{"formula": "InGaZnO₄ (amorphous, bare surface)", "case": "surface Zn atom (bonded to H and 3 O; 1.4 Å below the adsorbate-free surface's top heavy atom) beside reacted SiH3(NiPr2) (split into C6H16NSi (on Ga and O) and H (on Zn)), coverage 0.86 per nm²", "xc": "r²SCAN+rVV10", "remark": "one small patch, and a learned potential made the glass; other products may be lower", "bond length Zn-H [Å]": 1.55, "shortest bond length Zn-O [Å]": 1.93, "longest bond length Zn-O [Å]": 2.21}